Simulation summary

Compound, Space group, Method, Compression modulus [GPa]
trigonal Ba1 Mn1 P2 Se8, "P-3, #147", DFT (PBEsol), 31